Silver incorporated on the silicon sublattice (Ag_Si) in zinc-blende Si0.5Ge0.5 [No. 216] (an ordered alloy, charge 0, spin 1/2, about Cs symmetry, nucleus: Si with 4 Ge at 2.36 to 2.40 Å, 4.78 Å from the atom with the most spin) was studied in r2SCAN on HSE06 geometries (remark: not the lowest state that a search found; not HSE06's ground state; may be spin-contaminated; sensitive to the k-mesh; rough, as it's sensitive to the k-mesh; the isotropic part lacks core polarization), where its isotropic ²⁹Si hyperfine coupling a equals 16.3 MHz and its axial ²⁹Si hyperfine coupling b (A∥ = a + 2b) equals 3.12 MHz.